[r²SCAN+rVV10] C13H22O2 in No. 4: electron DOS mass m_de = 3.8 m0, CB effective density of states at room temperature = 1.9e+20 cm^-3, CB1–CB2 separation = 0.21 eV, m_h* = 4.2 m0, valence-band density-of-states effective mass = 5.1 m0, effective density of states in the valence band at room temperature = 2.9e+20 cm^-3
[r²SCAN+rVV10] Ho2Na3SbSe6 in No. 12: electron DOS mass m_de = 1.6 m0, CB effective density of states at room temperature = 5.1e+19 cm^-3, CB1–CB2 separation = 0.07 eV, m_h* = 1.1 m0, valence-band density-of-states effective mass = 3.3 m0, effective density of states in the valence band at room temperature = 1.5e+20 cm^-3
[r²SCAN+rVV10] CsCaInCl6 in P312: electron DOS mass m_de = 0.90 m0, CB effective density of states at room temperature = 2.1e+19 cm^-3, CB1–CB2 separation = 2.43 eV, m_h* = 22 m0, valence-band density-of-states effective mass = 25 m0, effective density of states in the valence band at room temperature = 3.2e+21 cm^-3
[r2SCAN] KBaCuH4 in P21/m: electron DOS mass m_de = 1.8 m0, CB effective density of states at room temperature = 6.1e+19 cm^-3, CB1–CB2 separation = 0.00 eV, m_h* = 2.4 m0, valence-band density-of-states effective mass = 3.6 m0, effective density of states in the valence band at room temperature = 1.7e+20 cm^-3
[r²SCAN+U] SrCoCmO4 in I4mm: electron DOS mass m_de = 2.2 m0, CB effective density of states at room temperature = 8.3e+19 cm^-3, ΔE to next CB (same spin) = 0.56 eV, m_h* = 3.3 m0, valence-band density-of-states effective mass = 5.2 m0, effective density of states in the valence band at room temperature = 3e+20 cm^-3
[r2SCAN] Cs2Th(AsO4)2 in I41/amd: electron DOS mass m_de = 0.58 m0, CB effective density of states at room temperature = 1.1e+19 cm^-3, CB1–CB2 separation = 1.06 eV, m_h* = 2.9 m0, valence-band density-of-states effective mass = 7.8 m0, effective density of states in the valence band at room temperature = 5.4e+20 cm^-3
[r²SCAN+rVV10] PtK2ICl3 in No. 38: electron DOS mass m_de = 1.0 m0, CB effective density of states at room temperature = 2.5e+19 cm^-3, CB1–CB2 separation = 3.25 eV, m_h* = 1.8 m0, valence-band density-of-states effective mass = 6.4 m0, effective density of states in the valence band at room temperature = 4.1e+20 cm^-3
[r²SCAN+rVV10] C13H10BrN5O8 in No. 1: electron DOS mass m_de = 5.5 m0, CB effective density of states at room temperature = 3.2e+20 cm^-3, CB1–CB2 separation = 0.27 eV, m_h* = 4.2 m0, valence-band density-of-states effective mass = 5.8 m0, effective density of states in the valence band at room temperature = 3.5e+20 cm^-3
[r2SCAN] PdCuLi2Cl6 in No. 1: electron DOS mass m_de = 5.9 m0, CB effective density of states at room temperature = 3.6e+20 cm^-3, ΔE to next CB (same spin) = 0.90 eV, m_h* = 3.1 m0, valence-band density-of-states effective mass = 4.2 m0, effective density of states in the valence band at room temperature = 2.2e+20 cm^-3
[r2SCAN] CrSrSeO6 in No. 5: electron DOS mass m_de = 16 m0, CB effective density of states at room temperature = 1.6e+21 cm^-3, ΔE to next CB (same spin) = 1.04 eV, m_h* = 9.2 m0, valence-band density-of-states effective mass = 11 m0, effective density of states in the valence band at room temperature = 8.6e+20 cm^-3
[r2SCAN] BaGeV2O8 in No. 12: electron DOS mass m_de = 9.5 m0, CB effective density of states at room temperature = 7.4e+20 cm^-3, CB1–CB2 separation = 0.32 eV, m_h* = 2.7 m0, valence-band density-of-states effective mass = 3.9 m0, effective density of states in the valence band at room temperature = 1.9e+20 cm^-3
[r²SCAN+U] CrRb2O3 in No. 15: electron DOS mass m_de = 7.6 m0, CB effective density of states at room temperature = 5.3e+20 cm^-3, ΔE to next CB (same spin) = 0.05 eV, energy distance to the bottom of the conduction band of opposite spin = 0.79 eV, m_h* = 20 m0, valence-band density-of-states effective mass = 8.2 m0
[r2SCAN] CsVOF4 (cesium oxotetrafluorovanadate(V)) in No. 62: electron DOS mass m_de = 50 m0, CB effective density of states at room temperature = 8.8e+21 cm^-3, CB1–CB2 separation = 0.00 eV, m_h* = 14 m0, valence-band density-of-states effective mass = 18 m0, effective density of states in the valence band at room temperature = 2e+21 cm^-3
[r²SCAN+rVV10] CuKSeBr6 in No. 5: electron DOS mass m_de = 3.4 m0, CB effective density of states at room temperature = 1.6e+20 cm^-3, CB1–CB2 separation = 0.14 eV, m_h* = 12 m0, valence-band density-of-states effective mass = 14 m0, effective density of states in the valence band at room temperature = 1.3e+21 cm^-3
[r²SCAN+U] KNiH9C2O10 in No. 2: electron DOS mass m_de = 9.5 m0, CB effective density of states at room temperature = 7.4e+20 cm^-3, ΔE to next CB (same spin) = 0.01 eV, energy distance to the bottom of the conduction band of opposite spin = 0.71 eV, m_h* = 2.8 m0, valence-band density-of-states effective mass = 2.1 m0
[r2SCAN] Sr2BiInO6 in P21/c: electron DOS mass m_de = 0.53 m0, CB effective density of states at room temperature = 9.7e+18 cm^-3, CB1–CB2 separation = 1.81 eV, m_h* = 2.8 m0, valence-band density-of-states effective mass = 4.3 m0, effective density of states in the valence band at room temperature = 2.3e+20 cm^-3